Computed values

r2SCAN meta-GGA predicts that orthorhombic Ba<sub>2</sub>CN<sub>2</sub>F<sub>2</sub> in Cmce has a formation energy from the elements of -2.3 eV per atom. r2SCAN+rVV10 predicts that tetragonal GaFe<sub>7</sub> in I4/mmm has a mean imaginary relative permittivity ε″ due to interband transitions in the 800–2500 nm range of 46.3, an average C<sub>abs</sub>/V of a small sphere in water (λ = 700–1350 nm) of 5.0 μm² per μm³ and an average C<sub>abs</sub>/V of a small sphere in water (λ = 400–700 nm) of 15.7 μm² per μm³.